{"compound": "ZnBeGe2N4", "space_group": "I-4", "method": "r2SCAN meta-GGA", "density of states effective mass for electrons [m_e]": 0.26, "CB effective density of states at room temperature [per cm³]": 3.4e+18, "gap to the next-higher conduction band [eV]": 0.90, "effective mass of holes [m_e]": 0.91, "density of states effective mass of holes [m_e]": 2.3, "300 K effective density of valence-band states N_V [per cm³]": 8.9e+19}
{"compound": "Ag13Au3", "space_group": "Amm2", "method": "r2SCAN meta-GGA", "mean atoms-in-molecules (AIM) charge on Ag [e]": 0.07, "mean atoms-in-molecules (AIM) charge on Au [e]": -0.32}